First-principles data

Formula	Symmetry	Case	Method	Remark	Electron band mass [m_0]
Au2SrGeS2Se2	P1	-	PBEsol	doubtful: it relaxed to a cell whose proportions differ from the given one's by over 8%	0.56
C6H4N2Se	P21/c	at 1.5 GPa	r2SCAN+rVV10	-	2.47